When TlPbI3 (thallium lead triiodide) [Cmcm, #63] (under +3% shear between [001] and [100]) is calculated with DFT-LDA, the directional harmonic mean hole mass ⟨1/mh*⟩⁻¹ is 0.766 m_e.
We ran RPBE on ordered In0.875Al0.125P0.75As0.25 [Pm, #6] and found that its directional harmonic mean hole mass ⟨1/mh*⟩⁻¹ is 0.169 m_e.
We ran PBE+D3(BJ) on ordered Mg0.8Zn0.2O [I4/m, #87] (remark: doubtful) and found that its directional harmonic mean hole mass ⟨1/mh*⟩⁻¹ is 2.343 m_e.
We ran r²SCAN on ordered InGa0.5Al0.5O3 [P-6m2, #187] and found that its directional harmonic mean hole mass ⟨1/mh*⟩⁻¹ is 1.892 m_e.
We ran revPBE+D3 on ordered Sn0.5Ge0.5O2 [P21/c, #14] ((001) plane strained biaxially by +1%, remaining dimensions unchanged) and found that its directional harmonic mean hole mass ⟨1/mh*⟩⁻¹ is 1.688 m_e.
When InScZnO4 [R3m, #160] is calculated with GGA-PBEsol, the directional harmonic mean hole mass ⟨1/mh*⟩⁻¹ is 1.814 m_e.
We ran GGA-PBE on Sc2LaAlO6 [R3, #146] and found that its directional harmonic mean hole mass ⟨1/mh*⟩⁻¹ is 2.194 m_e, its shear modulus (VRH average) is 63.95 GPa, its VRH-averaged elastic modulus E is 168.5 GPa, its elastic modulus C11 is 271.9 GPa and its elastic modulus C12 is 125.7 GPa.
When In3AlN4 [Pm] (-0.75% biaxial strain in the (100) plane) is calculated with optB88-vdW, the directional harmonic mean hole mass ⟨1/mh*⟩⁻¹ is 0.186 m_e.
We ran GLLB-SC on a sheet of In2Ga2SSe3 (-0.75% biaxial strain in its plane) (remark: doubtful) and found that its directional harmonic mean hole mass ⟨1/mh*⟩⁻¹ is 2.929 m_e.
We ran GGA-PBEsol on ordered Hf0.25Zr0.25Ti0.5O2 [Amm2, #38] (remark: doubtful) and found that its directional harmonic mean hole mass ⟨1/mh*⟩⁻¹ is 1.154 m_e.
When h-BN [P63/mmc] (-2% biaxial strain in the (0001) plane) is calculated with rev-vdW-DF2 (remark: doubtful), the directional harmonic mean hole mass ⟨1/mh*⟩⁻¹ is 1.129 m_e.
We ran PBEsol+D3 on Mg4Zn3O7 [R3m, #160] (pressurized to 4 GPa) and found that its directional harmonic mean hole mass ⟨1/mh*⟩⁻¹ is 1.216 m_e.
When ordered AlP0.75As0.25 [Amm2, #38] (-1.2% strain applied along the [010] axis) is calculated with GGA-PBEsol, the directional harmonic mean hole mass ⟨1/mh*⟩⁻¹ is 0.325 m_e, the E_strained − E_unstrained is 1.135 meV per atom and the uniaxial stress (tension positive) is -1.449 GPa.
When GeSi5 [Imm2, #44] is calculated with GGA-PBE, the directional harmonic mean hole mass ⟨1/mh*⟩⁻¹ is 0.201 m_e.
When a two-dimensional structure of MnI2 (manganous iodide) is calculated with MS2, the directional harmonic mean hole mass ⟨1/mh*⟩⁻¹ is 0.590 m_e and the max. atomic spin moment ms is 4.423 Bohr magnetons.
We ran revPBE on In5PS4Cl2 [Amm2, #38] and found that its directional harmonic mean hole mass ⟨1/mh*⟩⁻¹ is 0.479 m_e.
When CsYO2 [P63/mmc, #194] is calculated with GGA-PBEsol, the directional harmonic mean hole mass ⟨1/mh*⟩⁻¹ is 1.047 m_e.
When ScYAl2O6 [P-3m1, #164] ((11-20) biaxial strain, ε = -0.8%) is calculated with GGA-PBEsol, the directional harmonic mean hole mass ⟨1/mh*⟩⁻¹ is 1.134 m_e, the E_strained − E_unstrained is 1.385 meV per atom and the direction-averaged in-plane stress σip (positive for tension) is -2.409 GPa.
We ran BLYP on ordered In1.5Al0.5O3 [R3, #146] and found that its directional harmonic mean hole mass ⟨1/mh*⟩⁻¹ is 2.598 m_e.
When RbIF2 [R-3m, #166] is calculated with GGA-PBE, the directional harmonic mean hole mass ⟨1/mh*⟩⁻¹ is 2.053 m_e.
We ran WC on Nb2O5 (diniobium pentoxide) [Pbam, #55] (-0.5% strain applied along the [010] axis) and found that its directional harmonic mean hole mass ⟨1/mh*⟩⁻¹ is 4.029 m_e.
We ran revPBE on KNaH2S2 [Pm] and found that its directional harmonic mean hole mass ⟨1/mh*⟩⁻¹ is 1.103 m_e.
When ordered K1.5Rb0.5CrO4 [P-3m1, #164] is calculated with PBE+U (remark: doubtful), the directional harmonic mean hole mass ⟨1/mh*⟩⁻¹ is 4.739 m_e.
We ran DFT-LDA on Sr2HfPbO6 [I4/m, #87] (remark: doubtful) and found that its directional harmonic mean hole mass ⟨1/mh*⟩⁻¹ is 2.530 m_e.
We ran r²SCAN on ordered CdS0.6Se0.2Te0.2 [Imm2, #44] (remark: doubtful) and found that its directional harmonic mean hole mass ⟨1/mh*⟩⁻¹ is 0.324 m_e.
We ran r²SCAN on ordered SrHf0.5Zr0.5O3 [Amm2, #38] (remark: doubtful) and found that its directional harmonic mean hole mass ⟨1/mh*⟩⁻¹ is 1.476 m_e.
We ran r2SCAN+D3(BJ) on Bi2Sb2S3Te3 [R3m] (+1% biaxial strain in the (001) plane) and found that its directional harmonic mean hole mass ⟨1/mh*⟩⁻¹ is 0.493 m_e.
When ordered W0.75Mo0.25O3 [Amm2, #38] (-2% strain applied along the [100] axis) is calculated with GGA-PBEsol (remark: doubtful), the directional harmonic mean hole mass ⟨1/mh*⟩⁻¹ is 1.606 m_e.
We ran GGA-PBEsol on GeSi2O6 [C2/c, #15] (at the lattice parameters of SnSi2O6) (remark: doubtful) and found that its directional harmonic mean hole mass ⟨1/mh*⟩⁻¹ is 3.576 m_e.
When GaAlO3 [R3c] is calculated with r²SCAN, the directional harmonic mean hole mass ⟨1/mh*⟩⁻¹ is 1.496 m_e.
When CsCuS2 [Cmcm] is calculated with GGA-PBEsol, the directional harmonic mean hole mass ⟨1/mh*⟩⁻¹ is 2.256 m_e.
When ordered In0.5Sc0.5N [C2/m, #12] is calculated with GGA-PBEsol (remark: doubtful), the directional harmonic mean hole mass ⟨1/mh*⟩⁻¹ is 0.603 m_e.